crystal	system	theory	remark	result
hydroxylated (001)-oriented monoclinic ZrO$_2$ surface with 7.5 × 10¹⁴ bridging OH/cm²	band of the O-H stretch of weakly hydrogen-bonded OH bonded to two Zr (2 modes per cell) at the reacting site after the step O-H* + HfCl4 → O-HfCl3* + HCl, 1.1 nm² cell	r2SCAN+rVV10	such values missed their lab check in r2SCAN+rVV10; the product may have lower forms	intensity-weighted ⟨ν̃_harm⟩ 3729 cm-1; harmonic band position after H → D exchange 2715 cm-1
gaseous GaH2(NHtBu)	name: (tert-butylamido)dihydridogallium	binary-encounter-Bethe (BEB) theory on G0W0 levels//ωB97X-D3(BJ)	not checked against measurements	electron-impact total ionization cross section (TICS) at 10 eV 0.158 Å²; electron-impact total ionization cross section (TICS) at 12 eV 0.642 Å²; electron-impact total ionization cross section (TICS) at 15 eV 2.48 Å²; electron-impact total ionization cross section (TICS) at 20 eV 6.61 Å²; electron-impact total ionization cross section (TICS) at 30 eV 12.4 Å²; electron-impact total ionization cross section (TICS) at 50 eV 17.1 Å²
cluster of 2 Bi atoms on the bare RuAl(110) surface	lowest flat-lying form	DFT (PBEsol)	-	shortest Bi-Bi internuclear distance in the cluster 3.47 angstrom; nearest-neighbour distance to surface Ru 2.69 angstrom; total Bader charge of the cluster 0.11 e; sum of the Hirshfeld spin moments of the cluster atoms 0.0 μ_B; adhesion energy of the cluster to the support, without cluster relaxation energy (positive = attractive) 7.12 eV
surface reaction SiH$_4$* + Cl* → SiH$_3$* + HCl* on an Si/Ti-terminated C54-TiSi$_2$(131) slab in the a < b < c axis setting	-	RPBE//rev-vdW-DF2	the path's real top is probably higher; probably too high; only an estimate, as no saddle converged; a reactant or product has no intact minimum	ΔE‡ from the separately adsorbed reactants 1.82 eV